Computed values

ZrSn$_2$S$_3$Se$_3$ [Cm] was studied in DFT (LDA) (remark: doubtful: the gap is so narrow that the bands may be inverted), where its hole mass (harmonic mean over directions) equals 0.379 m_e. ordered Cs$_{1.5}$Rb$_{0.5}$O [R$\bar{3}$m] was studied in DFT (PBEsol), where its hole mass (harmonic mean over directions) equals 2.145 m_e. Within DFT (LDA), BaPbS2 [P21/c] is found to have a hole mass (harmonic mean over directions) of 0.259 m_e. ScGa$_3$O$_6$ [R3] was studied in PW91 (remark: doubtful), where its hole mass (harmonic mean over directions) equals 2.210 m_e.